Computed values

HSE06 gives AuCuTlRbI4 in C2 (uniaxial [100] strain of -0.5%) (remark: without LO-TO splitting) a maximum zone-center phonon frequency (no LO-TO splitting) of 242 cm-1.

PBEsol predicts that SnS2 in Pna21 has an average volume per atom of 27.3 Å³/atom.

PBEsol gives OsCsF6 in R-3m a magnetic moment per atom of 0.38 μB/atom.

HSE06 predicts that TlCdAs3O6 in R3 has a cell parameter a of 9.945 Å, a lattice parameter c of 7.781 Å, a ρ_calc of 4.766 g/cm^3 and a nearest-neighbor distance averaged over all atoms of 1.854 Å.

HSE06 gives Sn2PtFeNb2 in I-42d (+1.5% equibiaxial strain in (100)) a calculated lowest direct band-gap energy E_dir of 1.283 eV, a strain-induced change in total energy of 7.942 meV per atom and an average in-plane normal stress (+ tensile, − compressive) of 4.490 GPa.

r2SCAN-L gives AuSc2Ag in Fm-3m an average volume per atom of 19.7 Å³/atom.

HISS gives MgCoGe in P4/nmm (+1.5% biaxial strain in the (001) plane, other dimensions held) a density of states N(E) averaged over approximately EF ± 0.2 eV of 0.283 states/eV per atom, a strain-induced change in total energy of 5.220 meV per atom and an average in-plane normal stress (+ tensile, − compressive) of 3.594 GPa.

SCAN gives TiSiC2 in P-4m2 (+1.6% uniaxial strain along [100]) an average volume per atom of 11.8 Å³/atom.